Computed values

monoclinic ZrO2 (P21/c), interstitial C, charge -1, spin 1/2, about C1 symmetry, nucleus: Zr with 7 O at 2.05 to 2.34 Å and 1 C at 2.47 Å, 2.47 Å from the atom with the most spin by hybrid DFT (HSE06) (remark: this charge is never the stable one; the isotropic part is numerically unsure by about 3 MHz; the isotropic part lacks core polarization) => isotropic ⁹¹Zr hyperfine coupling a 8.48 MHz